r2SCAN+D4 predicts that orthorhombic LaInO<sub>3</sub> (uniaxial [100] strain of -0.75%) has a one-third of the trace of the high-frequency dielectric tensor of 4.475 and a mean long-wavelength refractive index of 2.115.
r²SCAN predicts that Al5Sb2As3 in Cm has a one-third of the trace of the high-frequency dielectric tensor of 9.182 and a mean long-wavelength refractive index of 3.030.
r2SCAN+D3(BJ)-ATM predicts that ordered Ga<sub>1.5</sub>Al<sub>0.5</sub>O<sub>3</sub> in R-3 has a one-third of the trace of the high-frequency dielectric tensor of 3.718, a mean long-wavelength refractive index of 1.928 and a signed birefringence (n<sub>ε</sub> − n<sub>ω</sub>) of -0.028.
r2SCAN+D3(BJ)-ATM predicts that CsTaOBr2Cl2 in C2 has a one-third of the trace of the high-frequency dielectric tensor of 3.620 and a mean long-wavelength refractive index of 1.903.
PBEsol predicts that ordered Ba<sub>0.5</sub>Sr<sub>0.5</sub>Pb<sub>2</sub>Te<sub>3</sub> in C2/m (uniaxial [010] strain of -3.6%, laterally clamped) (remark: doubtful) has a one-third of the trace of the high-frequency dielectric tensor of 16.25 and a mean long-wavelength refractive index of 4.032.
r2SCAN+D3(BJ) predicts that La2SSeH2 in P-3m1 has a one-third of the trace of the high-frequency dielectric tensor of 6.963, a mean long-wavelength refractive index of 2.639 and a signed birefringence (n<sub>ε</sub> − n<sub>ω</sub>) of -0.052.
r²SCAN predicts that trigonal K₄SeSO₆ in P3m1, trigonal has a one-third of the trace of the high-frequency dielectric tensor of 2.456, a mean long-wavelength refractive index of 1.567 and a signed birefringence (n<sub>ε</sub> − n<sub>ω</sub>) of -0.044.
PBEsol predicts that SrCu<sub>2</sub>GeS<sub>3</sub>Se in P1 (remark: doubtful) has a one-third of the trace of the high-frequency dielectric tensor of 8.183 and a mean long-wavelength refractive index of 2.861.
r2SCAN+D3(BJ)-ATM predicts that ScSb<sub>2</sub>Se<sub>2</sub>S<sub>2</sub>Br in C2/m has a one-third of the trace of the high-frequency dielectric tensor of 8.548 and a mean long-wavelength refractive index of 2.924.
r2SCAN+D3(BJ) predicts that K<sub>2</sub>PdSe<sub>2</sub> in Immm has a one-third of the trace of the high-frequency dielectric tensor of 5.938 and a mean long-wavelength refractive index of 2.437.
PBEsol predicts that LiInO<sub>2</sub> in I-42d has a one-third of the trace of the high-frequency dielectric tensor of 4.137, a mean long-wavelength refractive index of 2.034 and a signed birefringence (n<sub>ε</sub> − n<sub>ω</sub>) of 0.042.
PBEsol predicts that Mg4S2SeTe in R3m (remark: doubtful) has a one-third of the trace of the high-frequency dielectric tensor of 4.800 and a mean long-wavelength refractive index of 2.191.